Q: What does ωB97X-D3(BJ) give for the transition state of the gas-phase ligand exchange WF6 + BCl3 → WClF5 + BCl2F (singlet path, step 1 of 2)?
A: The B–F separation for the bond created by the reaction is 1.92 Å and the Mayer bond order of the new B–F bond made by the reaction is 0.30.